Computed values

* Cu3CdSbS5 (Pm): r2SCAN+rVV10 V/N 19.9 Å3/atom
* Co4BeSi8 (Pm-3m): DFT (r2SCAN) V/N 11.8 Å3/atom
* In5Ge3 (I4/mcm): DFT (r2SCAN) V/N 24.4 Å3/atom
* Y2MgO4 (Imm2): DFT (r2SCAN) V/N 13.1 Å3/atom